Computed values

Cs<sub>2</sub>OsO<sub>2</sub>F<sub>4</sub> in I4/mmm, no. 139 was studied in r²SCAN, where its r2SCAN E<sub>g</sub> w/o SOC equals 1.62 eV.

Within r²SCAN, YMgGaS<sub>4</sub> in Imma, no. 74 is found to have a r2SCAN E<sub>g</sub> w/o SOC of 0.84 eV.